hydroxylated (101) face of α-cristobalite SiO2 with 4.9 OH nm⁻² present as single silanols, band of the Mo-O stretch of O bonded to Mo (one mode per cell) at the reacting site before the step O-MoOCl3* + NH3 → O-MoOCl2(NH2)* + HCl (earlier: MoOCl4 binds at O-H and loses Cl as HCl), A_cell = 1.6 nm² by rev-vdW-DF2 (remark: such values missed their lab check in r2SCAN+rVV10) -> harmonic vibrational frequency 1019 1/cm